DFT results

With PBEsol, we obtain for cubic Gd₃SnC (Pm3̄m, No. 221) a volume per atom of 23.2 Å3/atom.
Calculations on monoclinic PtTa₂S₄Se₂ (C2/m, No. 12) (at p = 6 GPa) with r2SCAN+D3(BJ) yield a volume per atom of 18.2 Å3/atom.